| Crystal | Symmetry | Method | Remark | Result |
|---|---|---|---|---|
| PtGaTaTe5 | C2/m, monoclinic | r2SCAN+rVV10 | the magnetic order is undecided | net magnetic moment 0.04 μB/atom |
| Ti2O3 | I4_1/amd, tetragonal | r2SCAN+U | - | lead of the best altermagnetic order over the best other -7.0 meV per magnetic atom |